BiNiTe (bismuth nickel telluride) (Pmn2_1) was studied in r2SCAN with spin-orbit coupling, where its mean spin splitting at the Fermi level in r2SCAN equals 88 meV.
Within r2SCAN, SrGe4O9 (P321) is found to have an electronic permittivity by r2SCAN of 3.21.
Within r2SCAN, Ba3Cu4As4 (barium copper arsenide) (C2/m) is found to have a density of 6.14 g/cm³, an energy above competing phases of 21 meV/atom, a cohesive energy of 3.77 eV/atom and a states at Fermi level of 0.16 per eV per atom.
Within ensemble Monte Carlo (on r2SCAN's valleys corrected by HSE06), Ag2HgGeSeS3 (Pmn2_1) (bands: hse06, direction: fastest, kelvin: 300, field: 100, length: 50) is found to have a maximum drift velocity of electrons of 1.55 10⁷ cm/s, a field at which electrons reach 90% of their maximum velocity of 24 kV/cm, a field at the electrons' peak velocity of 32 kV/cm, a fall of the electrons' velocity between the field of its maximum and twice that field of 28 %, a drift velocity of electrons at 100 kV/cm of 0.86 10⁷ cm/s and a mean energy of electrons at 100 kV/cm of 0.906 eV.
TaV2C (Cmcm) was studied in the Boltzmann equation for a metal (r2SCAN, scaled by Ziman's formula, with PBEsol's spin-orbit correction), where its phonon-limited resistivity at 77 K by Ziman's formula in r2SCAN, with any correction for spin-orbit coupling equals 1.29 μΩ cm.
Zr4CN3 (R-3m) was studied in PBEsol, where its phonon-limited resistivity at 300 K along the best direction equals 13.10 μΩ cm, its ratio of the highest to the lowest resistivity by direction equals 1.26, its phonon-limited resistivity at 77 K by Ziman's formula equals 1.07 μΩ cm, its rise of the phonon-limited resistivity with temperature at 300 K equals 0.450 % per K, its Drude lifetime of the electrons at 300 K equals 7.1 fs and its plasma energy in PBEsol equals 6.98 eV.
Within a thermal average over PBEsol's bands (fitted to HSE06's), Sn2O3 (tin oxide) (R-3) is found to have a holes' conductivity mass on HSE06's bands of 0.752 mₑ.
Within strained cells' levels (r2SCAN, without spin-orbit coupling), Ge2TeS2 (Cc) is found to have a holes' deformation potential of 1.9 eV.